Task: estimate the HISS+SOC result for TiMoCu [P4/nmm].
Answer: average DOS within approximately ±0.2 eV of the Fermi level 0.363 states/eV per atom